Simulation summary

formula & case & functional & remark & ¹⁷O C_Q [MHz] & EFG asymmetry parameter η \\
\hline
low-density a-InGaZnO₄ model with ρ = 5.24 g·cm⁻³ & O atom (bonded to 2 In and 1 Zn; to 2 In and 2 Zn without the defect; 3.72 Å from the defect) at an O vacancy holding two H (charge 0; as two H on metals; the missing O was bonded to 2 In and 2 Zn; nearest metals Zn at 2.1 Å, In at 2.2 Å, Zn at 2.6 Å, In at 3.2 Å and Ga at 3.4 Å) & DFT-r2SCAN & such values missed their lab check; a learned potential made the glass; includes a lasting rearrangement of the glass & 5.12 & 0.56 \\